DFT results

HSE03 predicts that Ir3Pt (11-20) (R-3m) (slab thickness = 6.8 Å) (remark: doubtful: it includes the strain energy of another functional's geometry) has a surface energy per unit area of 2.82 J/m².

LDA predicts that AlGeP (11-20) (P3m1) (slab thickness = 7.8 Å) (remark: doubtful: it includes the strain energy of another functional's geometry) has a surface energy per unit area of 1.13 J/m².

HSE06 gives Pd2AsTe (010) (P21/c) (slab thickness = 12.9 Å) (remark: doubtful: it includes the strain energy of another functional's geometry) a surface energy per unit area of 0.71 J/m².

MACE-MPA-0 (machine-learned potential) gives PdNi4Cu4 (001) (I4/mmm) (slab thickness = 3.5 Å) a surface energy per unit area of 1.74 J/m².

PBEsol+SOC gives Ta2MoCo9 (0001) (P-3m1) (slab thickness = 6.2 Å) (remark: doubtful: it includes the strain energy of another functional's geometry) a surface energy per unit area of 3.00 J/m².

PBEsol gives the (11-20) surface of GdZnPO (R-3m) (3.9 Å film) a surface energy per unit area of 0.97 J/m².

HSE06 predicts that the (110) surface of Sc3MnNi2 (P4/mmm) (8.8 Å film) (remark: doubtful: it includes the strain energy of another functional's geometry) has a surface energy per unit area of 1.39 J/m².

HSE06 predicts that LaAuAl (100) (Imm2) (slab thickness = 9.2 Å) (remark: doubtful: it includes the strain energy of another functional's geometry) has a surface energy per unit area of 1.25 J/m².